First-principles data

formula, system, method, remark, result
"hydrogenated amorphous silicon, with 10% H (modelled as H12Si108)", "reaction Si-H + HF → Si-F + H2 of one molecule with one Si-H bond, at one 1.5 Å bond picked as typical, with the attacked Si bonded to H at 1.50, Si at 2.30, Si at 2.30 and Si at 2.36 Å, and the leaving H to 1 Si", r2SCAN+rVV10, "barely checked against measurements; a learned potential made the glass; some cells of the glass have a lower form; probably about 0.2 eV too low, to judge by coupled cluster on molecules", relative TS energy ΔETS (w.r.t. the gas-phase reactant and guest-free glass) 1.19 eV
OH-terminated amorphous Al2O3 (7.2 OH nm⁻²), "reaction O-H* + MoCl5 → O-MoCl4* + HCl at a full inhibitor layer of aniline (bound by aniline + OH* → C6H6N* + H2O; 4.5 per nm²), less one molecule per cell,, 1.11 nm² supercell", rev-vdW-DF2//r2SCAN+rVV10, "not checked against measurements; a surface atom is drawn up, over an unknown barrier; an unconfirmed saddle; one patch of a glass that a learned potential made; the slab has a lower form", "energy of the transition state with respect to the separated reactants 1.35 eV; reaction barrier from the adsorbed state 1.97 eV; transition-state destabilization by the inhibitor (positive if raised), inhibited minus uninhibited surface at their respective best sites 2.36 eV"